First-principles data

crystal & space group & case & theory & remark & room-temperature resistivity [uOhm cm] & measured \\
\hline
tetragonal BaCaGa & I4mm & - & PBEsol & - & 40 & - \\
cubic LiCu2Ge & Fm-3m & - & r2SCAN & - & 7 & - \\
trigonal HfTaGaC & P-3m1 & - & r2SCAN & - & 35 & - \\
tetragonal Mo2RhNi & P4/mmm & - & PBEsol & - & 15 & - \\
cubic IrPdCuGa & F-43m & - & r2SCAN & - & 5 & - \\
hexagonal TiZnAl & P-6m2 & - & r2SCAN & - & 28 & - \\
cubic NbZnCu4 & F-43m & - & PBEsol & - & 47 & - \\
cubic ZrNi4Zn & F-43m & - & r2SCAN & - & 32 & - \\
HfWGe2Si2 & P4mm & - & r2SCAN & - & 20 & - \\
orthorhombic TiNbN2 & Pmm2 & - & r2SCAN & - & 36 & - \\
tetragonal Sr2PtAuN & P4/mmm & - & r2SCAN & - & 12 & - \\
trigonal MgLaZn2Ge2 & P-3m1 & - & PBEsol & - & 26 & - \\
orthorhombic ZnPSe & Pmn2_1 & - & r2SCAN & - & 47 & - \\
ZrNiGe & P63mc & - & r2SCAN & doubtful & 40 & - \\
AgCuAl & Cc & - & PBEsol & - & 6 & - \\
PdInSb & P4/nmm & - & PBEsol & - & 20 & - \\
SrZn2InSi & I4mm & - & r2SCAN & - & 18 & - \\
orthorhombic NbCo2B4 & Immm & - & PBEsol & - & 8 & - \\
orthorhombic ScNi4Ga & Cmmm & - & r2SCAN & - & 15 & - \\
FeB-type titanium monosilicide & - & +1% biaxial strain parallel to (001) & PBEsol & - & 21 & unstrained TiSi (B27, Pnma): resistivity 61 μΩ cm \\
tetragonal Zr2RuSi2 & P4/mbm & - & r2SCAN & - & 54 & - \\
La3AlO & Pm-3m & - & r2SCAN & - & 23 & - \\
trigonal V2CuCS2 & P3m1 & - & r2SCAN & doubtful & 209 & - \\
hexagonal Ca2PdAgP2 & P-6m2 & at the lattice parameters of Ca2PdCuP2 & PBEsol & - & 14 & - \\